Simulation summary

Calculations on Mg4GeSe6 (Cc) with r²SCAN+rVV10 shifted to the HSE06 gap yield a RI at 589 nm (close to the ab-plane normal) of 2.43, a b-axis refractive index at 589 nm of 2.48 and a n(589 nm) at 7° from the a axis of 2.48.
Calculations on CaNH (Pnma) with r²SCAN shifted to the HSE06 gap yield an a-axis refractive index at 589 nm of 2.01, a b-axis refractive index at 589 nm of 2.05 and a n_c(589 nm) of 2.04.
Calculations on Sr2LuOsO6 (P21/c) with r²SCAN shifted to the HSE06 gap yield a b-axis refractive index at 589 nm of 2.28, a n(589 nm) at 6° from the a axis of 2.28 and a RI at 589 nm (close to the ab-plane normal) of 2.36.
With r²SCAN shifted to the HSE06 gap, we obtain for O3-NaRhO2 (R-3m) a refractive index perpendicular to the c axis at 589 nm of 2.52 and a n_c(589 nm) of 2.13.